compound, case, functional, remark, result
the aqueous oxidation of the Ge-Si bond of Ge(OH)F2-SiH3 (a cluster model of SiGe) by peracetic acid, "3 further explicit waters, etchant at 1 mol/L, multistep oxidation", ωB97M-V/C-PCM//B3LYP-D4, "this method missed its lab check; no saddle was found, so a constrained structure stands in for it", "Gibbs energy of the first transition state relative to the separated reactants (Si-O forms, Ge-Si breaks and 2 H transfers, 25 °C) 35.9 kJ/mol"
the aqueous cleavage of the Si-O bond of Si(OSiH3)(OH)2-OSiH3 (a cluster model of SiO2) by acid hydrolysis with H3O⁺, "4 further explicit waters, etchant at 1 mol/L, associative path", ωB97M-V/C-PCM//B3LYP-D4, "this method missed its lab check; in ωB97M-V/SMD it lies below a neighboring minimum, so is no barrier from that side; probably too high, as the hydronium must stay beside the bond", "Gibbs energy of the first transition state relative to the separated reactants (Si-O forms, 25 °C) 70.7 kJ/mol; Gibbs energy of the second transition state relative to the separated reactants (H transfer, 25 °C) 73.9 kJ/mol; Gibbs energy of the third transition state relative to the separated reactants (Si-O breaks and 2 H transfers, 25 °C) 80.5 kJ/mol"
the aqueous oxidation of the Si-Si bond of SiH2(OH)-SiH3 (a cluster model of silicon) by H2O2 with F⁻, "3 further explicit waters, etchant at 1 mol/L, its parts already together, multistep oxidation", PBE0-D3(BJ)/SMD//B3LYP-D4, this method missed its lab check; the vibrations don't confirm a saddle, "Gibbs energy of the first transition state relative to the separated reactants (Si-O forms and H transfer, 25 °C) 53.0 kJ/mol"
"reaction Si(OH)₃-OGa(OH)₂(H₂O) + H2O assisted by H₃PO₄ (aqueous Si–O cleavage, Ga silicate cluster model)", "extra explicit waters: 3, etchant: 1 M, mechanism: associative", LC-ωPBE-D3(BJ)/SMD//B3LYP-D4, "this method missed its lab check; includes the metal's uptake of water; the metal may hold too few waters; forms with a further bridge, which can be much lower, were left out", "Gibbs energy of the first transition state relative to the separated reactants (Si-O forms and 2 H transfers, 25 °C) 48.4 kJ/mol; Gibbs energy of the intermediate relative to the separated reactants (adduct, 25 °C) 25.9 kJ/mol; Gibbs energy of the second transition state relative to the separated reactants (Si-O breaks, 25 °C) 38.7 kJ/mol"
"aq. HO₂⁻ oxidation of SiF₃-Ge(GeH₃)₃ (Si-Ge bond, cluster model for SiGe)", "stepwise oxidative pathway, 1 M etchant, 3 added explicit waters", ωB97M-V/C-PCM//B3LYP-D4, "this method missed its lab check; no saddle was found, so a constrained structure stands in for it", "Gibbs energy of the first transition state relative to the separated reactants (Si-O forms, 25 °C) 30.3 kJ/mol"
"the aqueous cleavage of the Zn-O bond of Zn(OH)(H2O)2-OSn(OH)3 (a cluster model of an oxide of In, Ga, Zn or Sn, such as IGZO or ITO) by oxalic acid", "3 further explicit waters, etchant at 1 mol/L, a path on which the metal first binds the new group", LC-ωPBE-D3(BJ)/SMD//B3LYP-D4, "this method missed its lab check; includes the metal's uptake of water; the metal may hold too few waters; forms with a further bridge, which can be much lower, were left out", "Gibbs energy of the first transition state relative to the separated reactants (Zn-O forms, 25 °C) -129.2 kJ/mol; Gibbs energy of the second transition state relative to the separated reactants (Zn-O forms, 25 °C) -137.3 kJ/mol; Gibbs energy of the second intermediate relative to the separated reactants (with the bond whole and a new group other than water on the metal, 25 °C) -146.6 kJ/mol; Gibbs energy of the third transition state relative to the separated reactants (Zn-O breaks, 25 °C) -133.4 kJ/mol"
"Si(OH)₃–OSi(OSiH₃)₃ + H2O (aqueous Si–O cleavage, SiO₂ cluster model)", "associative mechanism, in pure water, 3 extra water molecules treated explicitly", PBE0-D3(BJ)/SMD//B3LYP-D4, "this method missed its lab check; in ωB97M-V/SMD it lies below a neighboring minimum, so is no barrier from that side", "Gibbs energy of the first transition state relative to the separated reactants (Si-O forms, 25 °C) 51.9 kJ/mol; Gibbs energy of the second transition state relative to the separated reactants (H transfer, 25 °C) 73.9 kJ/mol; Gibbs energy of the fourth transition state relative to the separated reactants (Si-O breaks, 25 °C) 78.3 kJ/mol"
aqueous H₂O₂ oxidation of the Si-C bond in a Si(OSiH₃)₂(OH)-CH₃ cluster representing low-k SiCOH, "stepwise oxidative pathway, 1 M etchant, 3 added explicit waters", ωB97M-V/SMD//B3LYP-D4, "this method missed its lab check; in ωB97M-V/SMD it lies below a neighboring minimum, so is no barrier from that side", "Gibbs energy of the first transition state relative to the separated reactants (Si-O forms and 2 H transfers, 25 °C) 97.7 kJ/mol"
splitting of the germanium model compound GeH₂(GeH₃)-GeH₃ at the Ge-Ge bond by the OH⁻ anion in water, "1 M etchant, +6 explicit H2O, direct reaction, no adduct formed", LC-ωPBE-D3(BJ)/SMD//B3LYP-D4, "this method missed its lab check; no saddle was found, so a constrained structure stands in for it", "Gibbs energy of the first transition state relative to the separated reactants (Ge-O forms and Ge-Ge breaks, 25 °C) 109.0 kJ/mol"
the aqueous cleavage of the Si-H bond of SiH(SiH3)F-H (a cluster model of silicon) by water, "3 further explicit waters, in pure water, associative path", r²SCAN-D4/SMD//B3LYP-D4, "this method missed its lab check; in ωB97M-V/SMD it lies below a neighboring minimum, so is no barrier from that side", "Gibbs energy of the first transition state relative to the separated reactants (Si-O forms and 2 H transfers, 25 °C) 51.4 kJ/mol"
aqueous cleavage of the Si-Cl bond of Si(SiH3)3-Cl (a cluster model of silicon after a halogen's etch) by HO2⁻ (keeping its O-O bond), "extra explicit waters: 3, etchant: 1 M, mechanism: associative", r²SCAN-D4/SMD//B3LYP-D4, "this method missed its lab check; no saddle was found, so a constrained structure stands in for it", "Gibbs energy of the first transition state relative to the separated reactants (Si-O forms, 25 °C) 17.8 kJ/mol"
aqueous-phase H₂O₂ oxidation of the Si(SiH₃)(OH)₂-SiH₃ cluster model of Si at its Si-Si bond, "stepwise oxidative pathway, 1 M etchant, 2 added explicit waters", LC-ωPBE-D3(BJ)/SMD//B3LYP-D4, "this method missed its lab check; in ωB97M-V/SMD it lies below a neighboring minimum, so is no barrier from that side", "Gibbs energy of the first transition state relative to the separated reactants (Si-O forms and 2 H transfers, 25 °C) 80.0 kJ/mol; Gibbs energy of the second transition state relative to the separated reactants (H transfer, 25 °C) 77.7 kJ/mol"